| compound | symmetry | system | method | remark | result |
|---|---|---|---|---|---|
| ScInAlN3(010) surface | C2/c | 14.0 Å thin film | DFT (r2SCAN) | - | conduction band minimum below the vacuum level 4.68 eV |
| V8W5 | R-3m | neutral vacant W site (6-fold site), 52-atom host supercell, V-rich regime | optB88-vdW | doubtful: it includes the strain energy of another functional's geometry | ΔE_f 1.62 eV |
| SrMgGe(100) surface | Pnma | 3.9 Å thin film | DFT-PBEsol | - | specific surface energy 0.91 J/m2 |
| SrLa4 | I4/mmm | - | rMS-RPBEl | - | density of states within about 0.4 eV of the Fermi energy 1.456 states/eV per atom |
| Sn3Si5Ge8 | Pm | Sn-site Bi (site 1 of 3), 1-in-6 replacement | DFT (r2SCAN) | - | lattice parameter along the a axis 7.073 Å; unit-cell edge length b 4.078 Å; c lattice constant 13.63 Å; mean distance between the dopant and its 4 nearest neighbours 2.726 Å; atomic volume change ΔΩ/Ω_0 1.129 % |
| bismuth sulfobromide | P2_1/m | free-standing 2D crystal, 1L nanosheet | TASK | - | hole effective mass (harmonic mean over directions) 1.161 m0 |
| Nb7S12 | C2/m | free-standing 2D crystal, number of layers: 2 | DFT (LDA) | - | density of states within about 0.2 eV of the Fermi energy 0.561 states/eV per atom |
| silver permanganate(010) surface | P2_1/c | 8.3 Å thin film | DFT-PBEsol | - | VBM depth below vacuum 6.41 eV |
| BaMnRuP2(100) surface | I-4m2 | 5.8 Å thin film | rMS-RPBEl | - | density of states within about 0.2 eV of the Fermi energy 0.611 states/eV per atom; spin polarization ratio near the Fermi energy -34.09 %; largest on-site spin moment 3.304 μ_B |
| TiVN | P3m1 | (11-20) surface, 4.3 Å film | DFT (r2SCAN) | - | specific surface energy 2.93 J/m2 |
| Cs2GeBr5I | I4mm | - | DFT (r2SCAN) | doubtful | hole effective mass (harmonic mean over directions) 1.001 m0 |
| CuI2Cl | P2_1/m | - | DFT (r2SCAN) | - | formation energy from the elements -0.40 eV atom⁻¹ |
| PdZn5 | Cmmm | - | hybrid DFT (HSE06) | - | density of states within about 0.2 eV of the Fermi energy 0.208 states/eV per atom |
| BaMgS2 | - | (001) slab, ≈9-Å-thick layer with the outermost Ba substituted by Sr, indices in the ordered crystal's lattice basis | DFT-PBEsol | - | average nearest-neighbor distance 2.612 Å; height difference Δz between the highest and lowest atoms 6.562 Å; nearest-neighbor distance between a substituted site and the rest of the film 3.100 Å |
| AuAgSb | F-43m | - | MGGAC | - | density of states within about 0.2 eV of the Fermi energy 0.347 states/eV per atom; average Fermi velocity 9.647 10⁵ m/s |
| RuRhCoAl(11-20) surface | P3m1 | 4.1 Å thin film | PBEsol+DMFT | - | largest long-lived d-shell local moment in the paramagnetic state 1.630 μ_B; max. d-shell μ_inst 1.931 μ_B; quasiparticle mass enhancement 3.230 |
| MgAgCl3(10-11) surface | R-3 | 10.7 Å thin film | DFT (r2SCAN) | - | VBM depth below vacuum 7.26 eV |
| Pt2NiCu3 | I4_1/amd | - | EAM (force field) | - | lowest Γ-point phonon frequency excluding acoustic modes (imaginary reported as negative) 65.71 cm-1 |
| NaNiO2 | Pmmn | (100) surface, 7.0 Å film | hybrid DFT (HSE06) | - | largest on-site spin moment 1.592 μ_B |
| MgScAu2 | - | (110) slab, thickness: approx. 9 Å | DFT (LDA) | - | E_vac − E_F 4.00 eV |
| Pd2Pt2SiGe | Imma | - | DFT-PBEsol | - | average distance from Si to its 9 nearest neighbors 2.596 Å |
| Rb2PdI6 | Fm-3m | (111) surface, 12.8 Å film | DFT-PBEsol | - | conduction band minimum below the vacuum level 5.34 eV |
| PtAg(010) surface | Pmmn | 11.8 Å thin film | DFT (r2SCAN) | doubtful: the cells may differ in a second way, such as a distortion that only some of them made, so their differences needn't come from the stated change | E_vac − E_F 4.93 eV |
| IrPTe | P2_13 | neutral vacant Ir site, 24-atom cell, chemical potentials of the pure elements | hybrid DFT (HSE06) | doubtful: it includes the strain energy of another functional's geometry | ΔE_f 5.42 eV |